Simulation summary

PBE0 predicts that vanadium incorporated on the Ni sublattice in 2H-barium nickelate (P63/mmc, #194) (on 1 of 6 sublattice sites) has a net spin magnetic moment per cell of 1 Bohr magnetons and a largest atomic spin magnetic moment of 0.532 Bohr magnetons.
DFT-PBEsol gives Ba2ZnAsSb (Cmc21) a volumetric mass density of 5.528 g cm⁻³, a mean nearest-neighbour distance of 2.900 Å, a unit cell dimension a of 4.568 Å, a b-axis length of 17.00 Å, a unit-cell parameter c of 8.304 Å and a mean interatomic distance between zinc and its 4 nearest neighbouring atoms of 2.783 Å.
r2SCAN+rVV10 predicts that As incorporated on the Ge sublattice (AsGe) (site 2 of 7) in SnGe6 (Imm2, #44) (on 1 of 24 sublattice sites) has a density of states N(E) averaged over approximately EF ± 0.4 eV of 0.150 states/eV per atom.
N12-SX gives Hf2O (Pnnm, #58) a density of states N(E) averaged over approximately EF ± 0.2 eV of 0.170 states/eV per atom.
DFT (LDA) gives a (001) film of ScTiSi (about 7 Å thick (on the ordered crystal's own axes)) an electron work function of 3.36 eV.
DFT-r2SCAN gives Ti3Ru8Al5 (I4mm, #107) a unit cell dimension a of 4.261 Å and a unit-cell parameter c of 24.14 Å.
rVV10 predicts that a nanosheet of In2GaTeSe2 (Cm, #8) (2-layer slab) has a cleaving energy of 0.35 J/m2.
DFT-r2SCAN gives Sn substituting for As in AgIn3As2Se2 (P-4m2) (1 in 8) a unit cell dimension a of 4.293 Å, a unit-cell parameter c of 12.46 Å, an average distance from the impurity site to the 4 nearest atoms of 2.761 Å and a volumetric strain based on volume per atom of 1.376 %.
GW (G0W0 from r2SCAN) predicts that a neutral As vacancy (next to 4 Al) in InAl3P2As2 (Amm2) (32-atom cell) has a calculated energy gap between occupied and unoccupied states of 0.458 eV.
DFT-PBEsol predicts that Sr2AgGa (P4/mmm) has a bulk modulus K of 33 GPa.
DFT-r2SCAN gives GaAl7P4As4 (P1) a unit cell dimension a of 3.943 Å, a b-axis length of 8.811 Å and a unit-cell parameter c of 10.43 Å.
DFT-r2SCAN predicts that a (110) slab of VRhSb (F-43m, #216) (film 4.2 angstroms in thickness) has a density of states N(E) averaged over approximately EF ± 0.2 eV of 0.918 states/eV per atom, a spin polarization near EF of 32.74 % and a largest atomic spin magnetic moment of 1.766 Bohr magnetons.